DFT results

r²SCAN+rVV10 predicts that an unsupported 6-cation-layer HfO₂ (001) slab cleaved from the tetragonal P42/nmc phase (orientation given for a 3.6 × 3.6 × 5.2 Å bulk cell, each surface carrying 4 adsorbed H₂O per 25 Å²) (remark: not checked against measurements; it may have no barrier to the lower form; only metastable) has an energy with respect to the bulk monoclinic (P21/c) phase and isolated H₂O at 0 K of -109.5 meV per cation and an E − E_min (E_min: lowest energy found for this film) of 134 meV per cation.